DFT results

Crystal	Symmetry	Case	Functional	Remark	Result
W2TiMoS8	Pmm2	neutral H in an interstitial position, 24-site supercell, all Δμ = 0 relative to the elemental phases	r2SCAN+SOC	doubtful: it includes the strain energy of another functional's geometry	defect formation energy -0.03 eV
Hf5SnSb2(101) surface	I4/mcm	10.0 Å thick film	vdW-DF-C09	doubtful: it includes the strain energy of another functional's geometry	specific surface energy 1.61 J/m^2
PuBi	Fm-3m	-	r2SCAN	not the ground state	net spin moment 2.52 Bohr magnetons per atom
TaPt2S3Se3	P3m1	neutral S vacancy (site 2 of 3), simulation box of 36 atoms	HSE06+D3(BJ)	-	D(E) averaged from about 0.4 eV below to about 0.4 eV above EF 0.247 states/eV per atom